Computed values

Crystal; Symmetry; System; Theory; Remark; Substitutional energy [eV]
Al3 Cu2; P-3m1; Zr substitutional on Al (6-fold site), 1 out of 27; OFR2; doubtful: it includes the strain energy of another functional's geometry; 1.0
AgAlS2; P3m1; Hg substituting for Al, 1 in 9; DFT-r2SCAN; -; 4.1
Cl1 H1 Mn1 O1; Cmc21; Fe substitutional on Mn, 1 out of 8; DFT-r2SCAN; -; 1.6
S1 Ta2; -; P substitutional on S in a sheet, 1 out of 8; DFT-r2SCAN; -; 0.4